Computed values

Crystal & Symmetry & Case & Functional & Remark & Result & observed \\
\hline
Pb2SSe & No. 38 & - & rev-vdW-DF2 & - & hole effective mass m_h* harmonically averaged over directions 0.216 m_e & - \\
Cd3Mg3S5Se & P3m1 & - & r2SCAN & - & hole effective mass m_h* harmonically averaged over directions 0.607 m_e & - \\
hexagonal Gd2O3 & - & -1% [11-20] uniaxial strain & PBEsol & - & hole effective mass m_h* harmonically averaged over directions 1.017 m_e; maximum atom-resolved spin moment 6.778 μ_B; strain-induced change in total energy 0.411 meV per atom; stress along the uniaxial loading direction (positive for tension) -0.888 GPa & - \\
magnesium scandium hafnium oxide MgSc2HfO6 & No. 164 & lattice parameters set to MgAl2HfO6 values & PBEsol & doubtful & hole effective mass m_h* harmonically averaged over directions 4.235 m_e & - \\
Rh2O3(III)-type In2O3 & - & ε_biax = -3% in the (001) plane & PBE & doubtful & hole effective mass m_h* harmonically averaged over directions 2.650 m_e; strain-induced change in total energy 16.84 meV per atom & - \\
lead titanium zirconium oxide Pb2TiZrO6 & No. 38 & - & r2SCAN & - & hole effective mass m_h* harmonically averaged over directions 0.573 m_e & - \\
WMo2S4Se2 & No. 156 & - & GFN1-xTB (tight binding) & doubtful: it relaxed to a cell whose proportions differ from the given one's by over 8% & hole effective mass m_h* harmonically averaged over directions 0.715 m_e & - \\
MoSSe & No. 156 & - & PBE+D3(BJ) & - & hole effective mass m_h* harmonically averaged over directions 0.827 m_e & - \\
magnesium cadmium zinc telluride MgCd2ZnTe4 & No. 8 & +4.5% [100]/[010] shear strain & LDA & - & hole effective mass m_h* harmonically averaged over directions 0.209 m_e; strain-induced change in total energy 2.483 meV per atom; shear stress component 0.558 GPa & - \\
SnSSe & No. 164 & ε_biax = +1.5% in the (0001) plane & PBE+D3(BJ) & doubtful & hole effective mass m_h* harmonically averaged over directions 0.613 m_e & - \\
anatase (TiO2) & - & ε_biax = +1.6% in the (100) plane & r2SCAN & - & hole effective mass m_h* harmonically averaged over directions 1.511 m_e; strain-induced change in total energy 5.139 meV per atom; mean in-plane stress σ_∥ (positive = tensile) 4.625 GPa & unstrained TiO2 (anatase, I41/amd): hole mass = 0.8 m_e \\
LiBiTeO6 & No. 74 & - & r2SCAN & - & hole effective mass m_h* harmonically averaged over directions 3.176 m_e & - \\